Computed values

We ran CHGNet 0.3.0+D3(BJ) (machine-learned potential) on hexagonal BaCuSb (P63/mmc) (ε_biax = +0.5% in the (10-10) plane) and found that its elastic strain energy is 0.163 meV/atom and its average in-plane stress (σxx + σyy)/2 (tensile > 0) is 0.187 GPa.
We ran EAM (force field) on B2 CoFe (Pm-3m) (uniaxial strain ε = -0.8% along [001]) and found that its elastic strain energy is 0.170 meV/atom and its applied uniaxial stress (σ > 0 for tension) is -0.597 GPa.
We ran r2SCAN on 413 MAX phase Ti4AlN3 (ε_biax = +3% in the (10-10) plane) and found that its elastic strain energy is 26.82 meV/atom and its average in-plane stress (σxx + σyy)/2 (tensile > 0) is 12.15 GPa.
We ran SevenNet-l3i5 (machine-learned potential) on VS (Pnma) (+1.6% uniaxial strain along [100]) and found that its elastic strain energy is 1.430 meV/atom and its applied uniaxial stress (σ > 0 for tension) is 2.131 GPa.